According to MACE-MPA-0 (machine-learned potential), RuNi12Ga3 in P4/mmm has an energy of formation of -0.2 eV per atom.
At the r²SCAN level, K2NaGeOF5 in I4mm shows an energy of formation of -2.8 eV per atom.
According to MS-B86bl, In3B5N6As2 in Pmm2 (remark: doubtful: it includes the strain energy of another functional's geometry) has an energy of formation of 0.4 eV per atom.
At the HSE level, Al2Ga4PSb5 in P3m1, #156 (remark: doubtful: it includes the strain energy of another functional's geometry) shows an energy of formation of -0.3 eV per atom.
At the BLYP level, Ni2Sc2Ge3 in Cmcm, #63 (remark: doubtful: it includes the strain energy of another functional's geometry) shows an energy of formation of -0.5 eV per atom.
At the DFT-LDA level, CuNi2Ir3 in P3m1, #156 (remark: doubtful: it includes the strain energy of another functional's geometry) shows an energy of formation of 0.1 eV per atom.
According to MACE-MPA-0 (machine-learned potential), Zn2Hg2SeTe3 in P-4m2, #115 has an energy of formation of -0.4 eV per atom.
According to SevenNet-l3i5+D3(BJ) (machine-learned potential), C24H15BiF6O8S8 in P-1, #2 has an energy of formation of -0.5 eV per atom.
At the RPA@r2SCAN level, Pb2SrTe3 in Immm, #71 (remark: doubtful: it includes the strain energy of another functional's geometry) shows an energy of formation of -0.9 eV per atom.
According to PET-OMat-S (machine-learned potential), ordered Hf0.5Ti1.5P in I4mm, #107 has an energy of formation of -1.1 eV per atom.
According to r²SCAN, Al2YScO6 in P-3m1, #164 has an energy of formation of -3.6 eV per atom.
At the r2SCAN+D3(BJ) level, VTiZrTe6 in Cm, #8 (remark: not the ground state) shows an energy of formation of -0.7 eV per atom.
According to WC, AlPtTi in P63/mmc, #194 (remark: doubtful: it includes the strain energy of another functional's geometry) has an energy of formation of -0.9 eV per atom.
According to vdW-DF, SrPdZnAsSb in P4/nmm (remark: doubtful: it includes the strain energy of another functional's geometry) has an energy of formation of -0.6 eV per atom.
According to r²SCAN, AgCuS in Cmcm has an energy of formation of -0.2 eV per atom.
At the SevenNet-l3i5 (machine-learned potential) level, CoMoGe in Pnma, #62 shows an energy of formation of -0.3 eV per atom.